Simulation summary

1. solid Ga2(C11H23NO3)2(Me)2 (C11H23NO3 has SMILES COCCN(CC(C)(C)[O-])CC(C)(C)[O-]), molecular crystal, space group P-1, 1 formula unit per primitive cell, hypothetical packing copied from the Al analogue: r2SCAN-D4//rev-vdW-DF2 (remark: the same calculation in rev-vdW-DF2 missed its lab check on differences between like compounds; melting and decomposition are ignored; this method overstates metal-organics' vapor pressures, on average over tenfold) log10 of the vapor pressure in Pa (25 °C) -8.8, log10 of the vapor pressure in Pa (175 °C) 0.9, log10 of the vapor pressure in Pa (225 °C) 2.8, log10 of the vapor pressure in Pa (275 °C) 4.4, sublimation temperature at a vapor pressure of 1 Torr 478 K